DFT results

| Crystal | Method | Remark | Thermodynamic threshold energy at 0 K [eV] |
|---|---|---|---|
| gas-phase electron-impact dissociative ionization InH + e⁻ → H⁺ + In + 2e⁻ | CCSD(T)//ωB97X-D3(BJ) | not checked against measurements | 16.06 |